Simulation summary

HfTaNbMo$_{3}$ (Cmm2) by HSE03 → electronic DOS in a window of about ±0.2 eV centered on the Fermi energy 0.792 states/eV per atom
Hf2V3Cr (R-3m) by HSE12s → electronic DOS in a window of about ±0.2 eV centered on the Fermi energy 0.712 states/eV per atom
Y$_{2}$TiIn$_{2}$ (Immm), cell parameters taken from Y$_{2}$ScIn$_{2}$ by HSEsol → electronic DOS in a window of about ±0.2 eV centered on the Fermi energy 0.418 states/eV per atom, spin polarization near the Fermi level 26.31 %, largest atomic spin magnetic moment 1.536 μB
Co$_{2}$Al$_{2}$Si (P$\bar{3}$m1), +2% axial strain in the [0001] direction by vdW-DF3-opt2 → electronic DOS in a window of about ±0.2 eV centered on the Fermi energy 0.598 states/eV per atom, strain energy per atom 3.497 meV/atom, uniaxial stress (+ tensile, − compressive) 4.696 GPa
Mg$_{2}$YZn$_{4}$ (I4/mmm) by r2SCAN+rVV10+SOC → electronic DOS in a window of about ±0.2 eV centered on the Fermi energy 0.335 states/eV per atom
V$_{2}$TiMoSi$_{4}$ (Pmm2) by LDA → electronic DOS in a window of about ±0.2 eV centered on the Fermi energy 0.647 states/eV per atom
InAl$_{3}$NSb$_{3}$ (R3m) by LDA → electronic DOS in a window of about ±0.2 eV centered on the Fermi energy 0.342 states/eV per atom
anti-ThCr2Si2-type Gd$_{2}$BiO$_{2}$ by HSE06 → electronic DOS in a window of about ±0.2 eV centered on the Fermi energy 0.106 states/eV per atom, spin polarization near the Fermi level -1.57 %, largest atomic spin magnetic moment 6.932 μB
YAuSi (P63mc) by r2SCAN → electronic DOS in a window of about ±0.2 eV centered on the Fermi energy 0.390 states/eV per atom
Zn$_{7}$P (Fm$\bar{3}$m) by BLYP → electronic DOS in a window of about ±0.2 eV centered on the Fermi energy 0.347 states/eV per atom
TaWSe3Te (P3m1), +3% shear strain between [0001] and [1-100] by rVV10 → electronic DOS in a window of about ±0.2 eV centered on the Fermi energy 0.563 states/eV per atom, strain energy per atom 0.615 meV/atom, shear stress 0.256 GPa
HfAu$_{2}$Ga (P4/mmm) by LDA → electronic DOS in a window of about ±0.2 eV centered on the Fermi energy 0.663 states/eV per atom, average band velocity magnitude at E$_{F}$ 5.319 10⁵ m/s
ordered NiS$_{0.5}$Te$_{0.5}$ (P$\bar{4}$m2), cell parameters taken from Cu$_{2}$STe by r2SCAN-L → electronic DOS in a window of about ±0.2 eV centered on the Fermi energy 1.270 states/eV per atom, average band velocity magnitude at E$_{F}$ 3.253 10⁵ m/s
CaMgAu$_{2}$ (P4/mmm) by r2SCAN+SOC → electronic DOS in a window of about ±0.2 eV centered on the Fermi energy 0.357 states/eV per atom, average band velocity magnitude at E$_{F}$ 8.720 10⁵ m/s
YTiInGa (F-43m), on the lattice of YScInGa by LDA → electronic DOS in a window of about ±0.2 eV centered on the Fermi energy 1.314 states/eV per atom, average band velocity magnitude at E$_{F}$ 2.240 10⁵ m/s, spin polarization near the Fermi level 44.34 %, largest atomic spin magnetic moment 0.574 μB
Ru$_{4}$Al$_{3}$Sn (Pmmm), cell parameters taken from Ru$_{4}$Al$_{3}$Ge by r2SCAN → electronic DOS in a window of about ±0.2 eV centered on the Fermi energy 0.652 states/eV per atom
ZrW$_{2}$SSe$_{5}$ (P3m1) by MS-PBEl → electronic DOS in a window of about ±0.2 eV centered on the Fermi energy 0.308 states/eV per atom
Hf$_{3}$TiCN$_{3}$ (P4/mmm), cell parameters taken from Hf$_{3}$ZrCN$_{3}$ by r2SCAN → electronic DOS in a window of about ±0.2 eV centered on the Fermi energy 0.328 states/eV per atom
Ni$_{3}$In (Pm$\bar{3}$m), +2% axial strain in the [110] direction by r2SCAN → electronic DOS in a window of about ±0.2 eV centered on the Fermi energy 0.699 states/eV per atom, average band velocity magnitude at E$_{F}$ 2.909 10⁵ m/s, spin polarization near the Fermi level -63.63 %, largest atomic spin magnetic moment 0.370 μB, strain energy per atom 2.999 meV/atom, uniaxial stress (+ tensile, − compressive) 3.677 GPa
Sr$_{2}$CuAl (R3m), cell parameters taken from Sr$_{2}$PtAl by PBEsol → electronic DOS in a window of about ±0.2 eV centered on the Fermi energy 0.979 states/eV per atom, average band velocity magnitude at E$_{F}$ 2.972 10⁵ m/s
SbGa3P3As (R3m) by LDA → electronic DOS in a window of about ±0.2 eV centered on the Fermi energy 0.338 states/eV per atom
Ba$_{2}$Au$_{3}$Si (Pmm2) by r2SCAN → electronic DOS in a window of about ±0.2 eV centered on the Fermi energy 0.525 states/eV per atom, orientationally averaged unscreened plasma frequency 3.131 eV, mean ρ$_{0}$ × λ over crystal directions 25.06 10⁻¹⁶ Ω m²
L12 TaCo$_{3}$, (111) in-plane biaxial strain of +2.4%, no out-of-plane cell relaxation by mBEEF → electronic DOS in a window of about ±0.2 eV centered on the Fermi energy 0.661 states/eV per atom, average band velocity magnitude at E$_{F}$ 2.936 10⁵ m/s, strain energy per atom 24.11 meV/atom, average in-plane stress (σ$_{xx}$ + σ$_{yy}$)/2 (tensile > 0) 13.97 GPa
Heusler HfCo$_{2}$Ga, -3% axial strain in the [111] direction by HSE12 → electronic DOS in a window of about ±0.2 eV centered on the Fermi energy 0.323 states/eV per atom, spin polarization near the Fermi level -40.19 %, largest atomic spin magnetic moment 1.820 μB